HSE run on BaBi2CaZn [Cmc2_1] finished: computed bandgap energy = 0.43 eV
PET-MAD-S 1.6 (machine-learned potential) run on LuAgTeSe [P2/m] finished: VRH shear modulus G = 19.22 GPa, Hill-averaged Young's modulus = 51.19 GPa, νH = 0.332, longitudinal sound speed in the polycrystalline material = 3.123 km/s, transverse sound velocity vt of the polycrystalline aggregate = 1.566 km/s, θD^el = 176.7 K
OFR2 run on B1 CdSe, under uniaxial strain of +1.5% in the [001] direction, other dimensions fixed finished: density of states within about 0.2 eV of the Fermi energy = 0.261 states/eV per atom, ⟨vF⟩ = 3.521 10⁵ m/s, E(ε) − E(0) = 1.307 meV per atom, uniaxial normal stress (compression negative) = 1.730 GPa
HSE run on IrTaTi2 [Ama2] finished: density of states within about 0.2 eV of the Fermi energy = 0.521 states/eV per atom
PET-OMAD-S (machine-learned potential) run on Mn2B [I4/mcm], -3% uniaxial strain along [100] finished: E(ε) − E(0) = 10.16 meV per atom, uniaxial normal stress (compression negative) = -12.51 GPa
rSCAN run on α-V2O5 [Pmmn], +3% shear strain between [001] and [010] finished: electron effective mass m* = 2.73 m_0
r²SCAN run on CdPbTeO6 [P312] finished: volume = 13.0 Å3/atom
optB88-vdW run on OTl2, two-dimensional crystal finished: ionization potential (IP) = 4.78 eV
r²SCAN run on Au4TiZn3 [I4/mmm] finished: density of states within about 0.4 eV of the Fermi energy = 0.392 states/eV per atom, DOS spin polarization near EF = 10.39 %, largest local spin magnetic moment μ_spin = 0.933 μ_B
GGA-PBEsol run on Br2Li4O [I4/mmm], biaxially strained by +2% in the (110) plane finished: directionally averaged hole effective mass (harmonic mean) = 2.310 m_0, E(ε) − E(0) = 2.551 meV per atom, average in-plane normal stress (+ tensile, − compressive) = 1.361 GPa
MACE-MPA-0 (machine-learned potential) run on FeMnNi3 [Cmcm], at 7.5 GPa (remark: doubtful: it relaxed to a cell whose proportions differ from the given one's by over 8%) finished: volume = 11.0 Å3/atom
vdW-DF2 run on CrCs2H6Li [P-3m1], ferromagnetic (10-11) planes stacked antiferromagnetically (remark: doubtful: it includes the strain energy of another functional's geometry) finished: energy relative to the FM-initialized state = 0.64 meV per Cr atom
rVV10 run on C12H4F4Br2O2 [P-1] finished: B0 = 13 GPa
WC run on NaPbCoH6 [F-43m] finished: ΔHf = -0.13 eV per atom
HSE run on KAlSiO4 [I-4], -1.5% biaxial strain in the (001) plane, other dimensions held finished: computed lowest direct bandgap = 6.576 eV, median optical excitation energy = 15.42 eV, E(ε) − E(0) = 3.522 meV per atom, average in-plane normal stress (+ tensile, − compressive) = -2.176 GPa
MS0 run on C7H6Bi2 [P21] (remark: doubtful) finished: directionally averaged hole effective mass (harmonic mean) = 0.898 m_0